Simulation summary

Compound, Space group, Case, Theory, Result
AgAl3As2Se2, "P-4m2, tetragonal", -, r2SCAN + spin-orbit coupling, intrinsic Seebeck coefficient at 900 K -640 μV/K
CuScSe2, "C2/m, monoclinic", -, r²SCAN, Cu–Se nearest-neighbor distance 2.42 Å; Sc–Se nearest-neighbor distance 2.68 Å
Hf2(PO4)2(SO4), "Cc, monoclinic", -, r²SCAN, frequency of the strongest Raman-active phonon 1117 1/cm; area percentage of the strongest Raman peak 7; scattering efficiency of the strongest Raman line 17 ×10⁻⁹ per cm per sr; total Raman scattering efficiency 240 ×10⁻⁹ per cm per sr; Tr(ε_∞)/3 2.69
Lu2ZrO5, "Cmcm, orthorhombic", -, r²SCAN, electron–LO-phonon coupling constant α_e 1.75; electron polaron binding energy E_p 136 meV; electron polaron effective mass 0.69 m_0; Frohlich coupling strength for holes 3.37; binding energy of the hole polaron 269 meV; polaron effective mass m_p* (holes) 4.0 m_0
Na6ZnS4, "P6_3mc, hexagonal", at 300 K, r²SCAN, "κ_L ∥ a (within one 100 nm grain) 1.3 W/mK; grain-interior phonon thermal conductivity parallel to b at 100 nm grain size 1.3 W/mK; single-grain lattice thermal conductivity κ_l (c axis, 100 nm grain) 1.4 W/mK"
La6Mg23Sb, Fm-3m, La 3d5/2 core level, HSE06, BE relative to E_F 827.27 eV
MgVO2, "Fd-3m, cubic", -, HSE06, high-frequency relative permittivity 4.05; refractive index 2.01; birefringence magnitude 0.000; reflectivity below the band gap 0.113; electronic polarisability 4.66 Å³ per formula unit
Na2MgAlF7, "Imma, orthorhombic", n-type carriers, HSE06 + spin-orbit coupling, maximum power factor divided by relaxation time at 300 K 3.2 ×10¹⁰ W/(m K² s); maximum power factor divided by relaxation time at 600 K 8.9 ×10¹⁰ W/(m K² s); maximum power factor divided by relaxation time at 900 K 16 ×10¹⁰ W/(m K² s)